Computed values

- CuCd$_{2}$GaTe$_{4}$ (space group I-42m): AMSET without the carriers' screening of phonons (r2SCAN's bands fitted to HSE06's, with spin-orbit coupling) hole mobility at 600 K (AMSET) 44 cm²/(V s), peak thermoelectric power factor (PF) for holes calculated with AMSET at 600 K 17.3 μW/(cm K²), thermoelectric power from AMSET for 10¹⁹ holes/cm³ at 600 K 363 uV/K, dimensionless figure of merit at 600 K, optimized over hole concentration, for an assumed phonon thermal conductivity 0.66, hole drift mobility along the second-best axis at T = 600 K from AMSET 43 cm²/(V s), polar optical phonon scattering rate of holes in the pure crystal at 600 K 69.0 per ps